Au3Ba2Ge (Pmm2) / DFT-r2SCAN / a-axis length 4.419 angstrom / lattice parameter b 4.707 angstrom / lattice parameter c 8.120 angstrom